At the r2SCAN+SOC level, KTl2Br3 (space group Immm) shows a harmonic mean of the directional hole effective masses of 0.715 m₀. At the PBEsol level, a neutral Hf-on-Sc antisite in ScHfN (space group P3m1) (27-atom cell) shows a density of states within about 0.4 eV of the Fermi energy of 0.711 states/eV per atom. At the PBEsol level, cubic NiMg3O4 (space group Pm-3m) shows a maximum atom-resolved spin moment of 1.280 μB. At the HSE06 level, YRh2PtB (space group P2/m) shows a density of states within about 0.4 eV of the Fermi energy of 0.058 states/eV per atom. According to r2SCAN+D3(BJ), monoclinic Hf3Te2Se4 (space group Pm) has a mass per unit volume of 7.455 g/cm³, a mean nearest-neighbour (NN) spacing of 2.708 Å, an a of 6.601 Å, a unit-cell parameter b of 3.814 Å, a lattice parameter c of 19.66 Å and a lattice parameter β (conventional cell) of 95.12 °. At the AM05 level, In substituting for Al in FeGa4Al (space group I4/mcm) (1 in 4) shows a density of states within about 0.4 eV of the Fermi energy of 0.629 states/eV per atom. According to HSE06, a (11-20)-oriented surface of trigonal Th2N2S (space group P-3m1) (8.0 Å film) has a surface energy γ of 1.3 J/m^2. According to HSEsol, monoclinic Ga2AlZn3Hf (space group C2/m) has a density of states within about 0.4 eV of the Fermi energy of 0.231 states/eV per atom, a modulus of rigidity (Hill average) of 56.84 GPa, a Young's modulus (Voigt–Reuss–Hill average) of 140.8 GPa, an alloy formation enthalpy from the R-3m parent compounds HfZn3Ga3 and HfZn3Al3 of -5.418 meV per atom, a Poisson's ratio (Voigt–Reuss–Hill average) of 0.239 and a longitudinal sound velocity vl (polycrystalline) of 4.769 km/s. At the r2SCAN+rVV10 level, the (0001) surface of RhAl3 (space group P63/mmc) (3.9 Å film) (remark: doubtful: it includes the strain energy of another functional's geometry) shows a surface energy γ of 1.9 J/m^2. At the optPBE-vdW level, a neutral Sr vacancy defect (VSr) in rhombohedral Ag9Mg2Sr (space group R-3m) (48-atom cell) shows a density of states within about 0.4 eV of the Fermi energy of 0.315 states/eV per atom. At the HSE06 level, Pb substituting for Al (8-fold site) in Rh3CoAl4 (space group P4/mmm) (1 in 16) shows a density of states within about 0.4 eV of the Fermi energy of 0.172 states/eV per atom, a degree of spin polarisation around EF of 32.14 % and a maximum atom-resolved spin moment of 1.386 μB. At the r²SCAN level, a neutral Ge antisite on the Sn site (GeSn) in tetragonal ordered Sn0.4Ge0.6 (space group I4_1) (30-atom cell, Sn-rich) shows a defect formation energy of -0.1 eV. At the HSE06 level, rhombohedral Sn2CdZnO6 (space group R32) shows a formation enthalpy of -1.5 eV per atom. According to PBEsol, monoclinic CuPdLaCa (space group Pm) has a calculated bandgap energy of 0.0 eV. At the r²SCAN level, a (100)-oriented surface of tetragonal CaLiAs (space group P4/nmm) (10.5 Å film) (remark: doubtful: the cell, or its vacuum, may be too small for this result) shows an IP of 3.0 eV. At the PBEsol level, a neutral Ta vacancy defect (VTa) (site 1 of 2) in monoclinic Ta2AlLaO8 (space group Cm) (24-atom cell) shows a maximum atom-resolved spin moment of 0.639 μB.